{"formula": "Si(001)/SiO2/ZrO2 stack", "case": "O atom (bonded to 2 Si at 1.61 to 1.70 Å with an angle of 160°; 1.7 Å from the defect's centre; at the Si/SiO2 interface at the channel's lower face) at a Si dangling bond (backed by two Si and one O) (charge -1; 0.1 Å into the Si from the Si/SiO2 interface at the channel's lower face) in a stack", "xc": "PBEsol ΔSCF on HSE06 geometries", "remark": "atoms' shifts narrowly missed their lab check; one small model of the interface", "O 1s core-level shift (CLS) referenced to the mean binding energy within the a-SiO2 on the channel's upper side in the absence of the defect [eV]": -2.02, "ΔE_IS(O 1s) relative to the mean line in defect-free amorphous SiO2 on the channel's upper face [eV]": -0.81, "screening contribution to the O 1s CLS vs. the mean line in defect-free amorphous SiO2 on the upper face of the channel [eV]": -1.21}
{"formula": "α-cristobalite SiO2(101) with 4.9 single silanols per nm²", "case": "O atom (in C2H6ClO3Si; bonded to O and C; accepting an H bond from O) of the adsorbed product of the step O-SiMe2Cl* + O3 → O-SiMeCl(OOOMe)* (earlier: SiMe2Cl2 binds at O-H and loses Cl as HCl), coverage 0.61 per nm²", "xc": "PBEsol ΔSCF on r2SCAN+rVV10 geometries", "remark": "not checked against measurements; the product may have lower forms; less sure, as electrons probably drifted into a level that the hole pulls down", "O 1s core-electron binding energy shift (ΔCEBE) relative to O bound to O in an isolated O3 molecule [eV]": -1.73}
{"formula": "amorphous In-Zn oxide (In:Zn = 2:1)", "case": "O atom (neighbours In at 2.07 Å (which has 5 O), In at 2.13 Å (5 O), In at 2.15 Å (6 O)), defect-free, quenched sample 3", "xc": "r2SCAN ΔSCF", "remark": "not checked against measurements; a learned potential made the glass", "XPS chemical shift ΔE_b of the O 1s level relative to its mean in the defect-free film [eV]": -0.25}
{"formula": "amorphous Hf0.5Zr0.5O2 on amorphous SiO2", "case": "O atom (bonded to 2 Zr at 2.05 to 2.15 Å and 1 Hf at 2.21 Å; 1.5 Å from the defect's centre; 3.2 Å into the amorphous Hf0.5Zr0.5O2 from the interface) at an O vacancy (charge +2; 2.7 Å into the amorphous Hf0.5Zr0.5O2 from the interface) in a stack", "xc": "r2SCAN ΔSCF on HSE06 geometries", "remark": "atoms' shifts narrowly missed their lab check; one small model of the interface; includes a wider rearrangement of the stack; atoms move off their sites", "ΔE_B(O 1s) relative to the same atom in the defect-free system [eV]": 0.45}
{"formula": "a-Al2O3 on a-InGaZnO4", "case": "O atom (bonded to 3 Al at 1.78 to 1.89 Å; 2.9 Å from the defect's centre; 5.3 Å into the amorphous Al2O3 from the other interface) at an O vacancy with added Cl (charge +1; 5.2 Å into the amorphous Al2O3 from the interface) in a stack", "xc": "HSE06 ΔSCF", "remark": "atoms' shifts narrowly missed their lab check; one small model of the interface", "ΔE_B(O 1s) relative to the same atom in the defect-free system [eV]": 0.73}
{"formula": "amorphous SiO2 with a monoclinic HfO2(001) overlayer", "case": "O atom (bonded to 2 Si at 1.61 Å with an angle of 158°; 2.6 Å from the defect's centre; 2.7 Å into the amorphous SiO2 from the interface) at interstitial H (charge -1; 3.1 Å into the amorphous SiO2 from the interface) in a stack", "xc": "HSE06 ΔSCF", "remark": "atoms' shifts narrowly missed their lab check; one small model of the interface; includes this model's interface dipole", "ΔE_B(O 1s) relative to the average inside defect-free monoclinic HfO2 [eV]": 1.39}
{"formula": "amorphous In-Ga mixed oxide with a molar In-to-Ga ratio of 1:5", "case": "O atom (neighbours Ga at 1.90 Å (which has 4 O), Ga at 1.97 Å (3 O), In at 2.12 Å (6 O); 2.34 Å from the defect) at an O vacancy with one H 2.9 Å away (charge -1; as H on metal; the missing O was bonded to 4 Ga; the metals nearest to the vacant site are Ga at 1.4 Å, Ga at 1.5 Å, Ga at 2.4 Å, Ga at 3.5 Å and Ga at 3.8 Å)", "xc": "LAK ΔSCF on r2SCAN geometries", "remark": "not checked against measurements; a learned potential made the glass; metals trap two of the electrons, and in HSE06 such forms are almost never as stable as charge +1; without the cell's charged background, about 0.2 eV higher per unit of positive charge", "XPS chemical shift ΔE_b of the O 1s level relative to its mean in the defect-free film [eV]": -0.96}
{"formula": "amorphous Ga-Zn mixed oxide with a molar Ga-to-Zn ratio of 1:1", "case": "O atom (neighbours Ga at 1.83 Å (which has 4 O), Ga at 1.85 Å (3 O), Zn at 1.99 Å (4 O); 3.44 Å from the defect) at an O vacancy holding one H (charge -1; as H on metal; the missing O was bonded to 2 Ga and 1 Zn; nearest metals Ga at 1.4 Å, Ga at 2.0 Å, Zn at 2.0 Å, Ga at 3.3 Å and Ga at 3.5 Å)", "xc": "r2SCAN ΔSCF", "remark": "not checked against measurements; a learned potential made the glass; metals trap two of the electrons; includes a lasting rearrangement of the glass; without the cell's charged background, about 0.2 eV higher per unit of positive charge", "XPS chemical shift ΔE_b of the O 1s level relative to its mean in the defect-free film [eV]": -0.18}